Task: estimate the r2SCAN+rVV10 result for the reaction Si-C + H2 → Si-H + H-C of one molecule with one Si-C bond in hydrogenated amorphous silicon carbonitride (SiCN:H) with 39% H (modelled as Si36N22C28H54) (at one 1.89 Å bond picked for a low product, with the attacked Si bonded to 1 H, 1 N and 2 C, and the leaving C to 1 H and 3 Si at angles of 90°, 110° and 146° to the bond, in the product) (remark: the glass is a bond-switching model).
Answer: distance between the attacked Si and the leaving C 3.61 angstrom, distance from the molecule-derived attacking H to the attacked Si site 1.49 angstrom, interatomic distance between the reacting molecule's attacking H and the migrating H 3.29 angstrom and distance of the transferred hydrogen atom from the leaving carbon atom 1.10 angstrom

Task: estimate the r2SCAN+rVV10 result for the reaction Si-CH3 + H2S → Si-SH + CH4 of one molecule with one Si-CH3 bond in organosilicate glass (SiCOH) with two methyl groups to three Si (modelled as Si27C18O45H54) (at one 1.85 Å bond picked as typical, with the attacked Si bonded to 3 O and 1 C, and the leaving C to 3 H and 1 Si at angles of 108°, 112° and 113° to the bond, with the molecule beside it, before it reacts) (remark: the glass is a bond-switching model).
Answer: distance between the attacked Si and the leaving C 1.85 angstrom, Si–S_mol distance at the attacked Si 4.16 angstrom, S–H distance (S from the molecule, H the transferred atom) 1.34 angstrom and distance of the transferred hydrogen atom from the leaving carbon atom 2.78 angstrom

Task: estimate the r2SCAN+rVV10 result for the reaction Si-CH3 + NH3 → Si-NH2 + CH4 of one molecule with one Si-CH3 bond in hydrogenated amorphous SiC with 42 atomic percent hydrogen (simulated as Si40C44H60) (at one 1.85 Å bond picked for a low transition state, with the attacked Si bonded to 4 C, and the leaving C to 3 H and 1 Si at angles of 105°, 111° and 116° to the bond, with the molecule beside it, before it reacts) (remark: the glass is a bond-switching model).
Answer: distance between the attacked Si and the leaving C 1.86 angstrom, Si–N_mol distance at the attacked Si 5.96 angstrom, N–H distance (N from the molecule, H the transferred atom) 1.02 angstrom and distance of the transferred hydrogen atom from the leaving carbon atom 3.49 angstrom

Q: What does r2SCAN+rVV10 give for the reaction Si-C + H2O → Si-OH + H-C of one molecule with one Si-C bond in a-SiCN:H (21 at.% H, Si46N32C26H28) (initial state with the molecule next to the bond, one site chosen for a low-lying TS, bond length 1.92 Å, attacked Si neighbors: 2 N + 2 C, leaving C neighbors: 1 H + 3 Si, angles to the bond: 84°, 111°, 113°) (remark: the glass is a bond-switching model)?
A: The distance between the attacked Si and the leaving C is 1.98 angstrom, the Si–O_mol distance at the attacked Si is 1.87 angstrom, the O–H distance (O from the molecule, H the transferred atom) is 1.05 angstrom and the distance of the transferred hydrogen atom from the leaving carbon atom is 2.63 angstrom.

Q: What does r2SCAN+rVV10 give for the reaction Si-C + H2 → Si-H + H-C of one molecule with one Si-C bond in Si40O40N18C10H14 model of amorphous SiOCN with 11 at.% hydrogen (at one 1.93 Å bond picked as typical, with the attacked Si bonded to 1 O, 1 N and 2 C, and the leaving C to 4 Si at angles of 102°, 107° and 113° to the bond, with the molecule beside it, before it reacts) (remark: the glass is a bond-switching model)?
A: The distance between the attacked Si and the leaving C is 1.95 angstrom, the distance from the molecule-derived attacking H to the attacked Si site is 1.90 angstrom, the interatomic distance between the reacting molecule's attacking H and the migrating H is 0.75 angstrom and the distance of the transferred hydrogen atom from the leaving carbon atom is 2.37 angstrom.

Task: estimate the r2SCAN+rVV10 result for the reaction Si-C + H2 → Si-H + H-C of one molecule with one Si-C bond in organosilicate glass (SiCOH) with 25% of its bridges as Si-CH2-Si (Si32C16O48H32 model) (after reaction at a single typical site (originally: bond length 1.88 Å, attacked Si with 2 O and 2 C neighbors, departing C with 2 H and 2 Si at 107°, 108° and 118° to the bond)) (remark: the glass is a bond-switching model).
Answer: distance between the attacked Si and the leaving C 3.36 angstrom, distance from the molecule-derived attacking H to the attacked Si site 1.45 angstrom, interatomic distance between the reacting molecule's attacking H and the migrating H 2.25 angstrom and distance of the transferred hydrogen atom from the leaving carbon atom 1.09 angstrom

Q: What does r2SCAN+rVV10 give for the reaction Si-CH3 + H2O → Si-OH + CH4 of one molecule with one Si-CH3 bond in low-k organosilicate glass (SiCOH) with a 1:1 CH3:Si ratio (Si22C22O33H66 supercell) (initial state with the molecule next to the bond, one site chosen for a low-lying TS, bond length 1.84 Å, attacked Si neighbors: 3 O + 1 C, leaving C neighbors: 3 H + 1 Si, angles to the bond: 111°, 111°, 112°) (remark: the glass is a bond-switching model)?
A: The distance between the attacked Si and the leaving C is 1.84 angstrom, the Si–O_mol distance at the attacked Si is 3.92 angstrom, the O–H distance (O from the molecule, H the transferred atom) is 0.97 angstrom and the distance of the transferred hydrogen atom from the leaving carbon atom is 3.36 angstrom.

Q: What does r2SCAN+rVV10 give for the reaction Si-C + H2O → Si-OH + H-C of one molecule with one Si-C bond in Si28B24N54C8H10 model of amorphous SiBCN with 8 at.% hydrogen (at one 1.82 Å bond picked for a low transition state, with the attacked Si bonded to 3 N and 1 C, and the leaving C to 1 B and 2 Si at angles of 106° and 133° to the bond, with the molecule beside it, before it reacts) (remark: the glass is a bond-switching model; other bonds change too)?
A: The distance between the attacked Si and the leaving C is 1.83 angstrom, the Si–O_mol distance at the attacked Si is 3.09 angstrom, the O–H distance (O from the molecule, H the transferred atom) is 0.99 angstrom and the distance of the transferred hydrogen atom from the leaving carbon atom is 1.98 angstrom.